DFT results

DFT (r2SCAN) run on a-InGaZnO4 obtained at a quenching rate of 270 K ps⁻¹, O atom (bonded to 2 In and 2 Zn; 3.59 Å from the defect) at an O vacancy holding two H (charge 0; as two H on metals; the missing O was bonded to 1 In, 1 Ga and 2 Zn; nearest metals Ga at 1.8 Å, Zn at 2.0 Å, In at 2.2 Å, Zn at 2.3 Å and In at 3.6 Å) (remark: such values missed their lab check; a learned potential made the glass) finished: C_Q (e²qQ/h) of ¹⁷O = 3.24 MHz, electric field gradient asymmetry parameter = 0.63